* K10MgSc8GeS20 (P2/m), start: r²SCAN: derived from DFT (r²SCAN) band gap of the r2SCAN run from which G0W0 starts 0.98 eV
* Li24Zr6O19(O2)5 (P1), start: r²SCAN: derived from DFT (r²SCAN) band gap of the r2SCAN run from which G0W0 starts 2.80 eV
* Na10CaIn8TiS20 (P2/m), start: r²SCAN: derived from DFT (r²SCAN) band gap of the r2SCAN run from which G0W0 starts 0.96 eV
* Li4Cd2InVS8 (P2): derived from DFT (r²SCAN) band gap of the r2SCAN run from which G0W0 starts 1.37 eV
* CsK2Si2NH4F20 (P21), start: r²SCAN: derived from DFT (r²SCAN) band gap of the r2SCAN run from which G0W0 starts 4.46 eV
* LuTe2 (C2/m): derived from DFT (r²SCAN) band gap of the r2SCAN run from which G0W0 starts 1.10 eV
* Mg2Si2AsP3 (C2): derived from DFT (r²SCAN) band gap of the r2SCAN run from which G0W0 starts 1.57 eV
* rhombohedral BiFeO3 (R3c): DFT (r²SCAN) band gap of the r2SCAN run from which G0W0 starts 1.92 eV
* Rb3AsTeSeS2 (P21/c), start: r²SCAN: derived from DFT (r²SCAN) band gap of the r2SCAN run from which G0W0 starts 1.89 eV
* AlO(NO3) (P61), start: r²SCAN: derived from DFT (r²SCAN) band gap of the r2SCAN run from which G0W0 starts 3.90 eV
* CaV2TcO8 (C2/m), start: r²SCAN: DFT (r²SCAN) band gap of the r2SCAN run from which G0W0 starts 1.60 eV
* Li6ZnV3O3H6F23 (P3): derived from DFT (r²SCAN) band gap of the r2SCAN run from which G0W0 starts 3.22 eV